First-principles data

LAK on r²SCAN geometries run on amorphous InGaZnO4 of low density (5.24 g/cm³), O atom (bonded to 1 In, 1 Ga and 1 Zn; 3.12 Å from the defect) at an O vacancy with one H 3.7 Å away (charge -1; as H on metal; the missing O was bonded to 1 In and 2 Zn; the metals nearest to the vacant site are In at 1.7 Å, Zn at 1.8 Å, Zn at 1.9 Å, Zn at 2.5 Å and Zn at 3.2 Å) (remark: such values missed their lab check; a learned potential made the glass; metals trap two of the electrons, and in HSE06 such forms are almost never as stable as charge +1) finished: ¹⁷O quadrupole coupling C_Q (eQV_zz/h) = 4.37 MHz
LAK on r²SCAN geometries run on a-In–Ga–Zn–O with cation ratio In:Ga:Zn = 1:3:2, O atom (bonded to 1 Ga and 2 Zn; 3.14 Å from the defect) at an O vacancy holding one H (charge +1; as H on metal; the missing O was bonded to 2 Ga and 1 Zn; nearest metals Ga at 1.8 Å, Zn at 2.0 Å, Ga at 2.8 Å, Zn at 3.3 Å and Ga at 3.5 Å) (remark: such values missed their lab check; a learned potential made the glass; includes a lasting rearrangement of the glass; the sign means little, as η is near 1) finished: ¹⁷O quadrupole coupling C_Q (eQV_zz/h) = 3.37 MHz
r2SCAN run on amorphous InZnO_x (In/Zn = 5/1), O atom (bonded to 4 In; 3.45 Å from the defect) at an O vacancy holding one H (charge +1; as H on metal; the missing O was bonded to 3 In; nearest metals In at 1.9 Å, In at 2.0 Å, In at 2.1 Å, Zn at 3.5 Å and In at 3.5 Å) (remark: such values missed their lab check; a learned potential made the glass) finished: ¹⁷O quadrupole coupling C_Q (eQV_zz/h) = 3.25 MHz, quadrupolar asymmetry = 0.47
LAK on r²SCAN geometries run on amorphous GaZnO_x (Ga/Zn = 1/2), O atom (bonded to 3 Zn; 2.78 Å from the defect) at interstitial H (charge +1; as a hydroxyl; nearest metals Zn at 2.4 Å, Zn at 2.4 Å, Zn at 2.4 Å, Ga at 2.6 Å and Zn at 2.8 Å) (remark: such values missed their lab check; a learned potential made the glass; includes a lasting rearrangement of the glass) finished: ¹⁷O quadrupole coupling C_Q (eQV_zz/h) = 3.42 MHz
HSE06 on r²SCAN geometries run on a-In–Ga–Zn–O with cation ratio In:Ga:Zn = 1:4:1, O atom (bonded to 2 Ga and 1 Zn; 2.88 Å from the defect) at an O vacancy with one H 2.5 Å away (charge +1; as H on metal; the missing O was bonded to 3 Ga; the metals nearest to the vacant site are Ga at 1.8 Å, Ga at 2.2 Å, Ga at 2.3 Å, Zn at 2.8 Å and Ga at 3.1 Å) (remark: such values missed their lab check; a learned potential made the glass) finished: ¹⁷O quadrupole coupling C_Q (eQV_zz/h) = 5.73 MHz
HSE06 on r²SCAN geometries run on a-In–Ga–Zn–O with cation ratio In:Ga:Zn = 3:2:1, O atom (bonded to 1 In and 2 Ga; to 2 In and 2 Ga without the defect; 1.54 Å from the defect) at an O vacancy (charge +2; the missing O was bonded to 1 In and 2 Ga; nearest metals Ga at 1.9 Å, Ga at 2.1 Å, In at 2.1 Å, In at 3.3 Å and Ga at 3.5 Å) (remark: such values missed their lab check; a learned potential made the glass; includes a lasting rearrangement of the glass) finished: ¹⁷O quadrupole coupling C_Q (eQV_zz/h) = 4.96 MHz
HSE06 on r²SCAN geometries run on amorphous Ga-Zn oxide (Ga:Zn = 5:1), O atom (bonded to 2 Ga and 1 Zn; 2.73 Å from the defect) at interstitial H (charge -1; as H on metal; nearest metals Zn at 1.6 Å, Ga at 1.8 Å, Ga at 2.7 Å, Ga at 2.8 Å and Ga at 2.8 Å) (remark: such values missed their lab check; a learned potential made the glass; usually not the lowest form at this charge) finished: ¹⁷O quadrupole coupling C_Q (eQV_zz/h) = 5.95 MHz
r2SCAN run on amorphous In-Zn oxide (In:Zn = 2:1), O atom (bonded to 3 In and 1 Zn; 3.16 Å from the defect) at an O vacancy (charge +2; the missing O was bonded to 3 In and 1 Zn; nearest metals In at 2.3 Å, In at 2.5 Å, In at 2.6 Å, In at 2.8 Å and Zn at 2.9 Å) (remark: such values missed their lab check; a learned potential made the glass; includes a lasting rearrangement of the glass) finished: ¹⁷O quadrupole coupling C_Q (eQV_zz/h) = 1.99 MHz, quadrupolar asymmetry = 0.88